BiSnSbTe4 [R3m], sheet, 1 ML
functional: rev-vdW-DF2
theoretical electronic band gap: 0.17 eV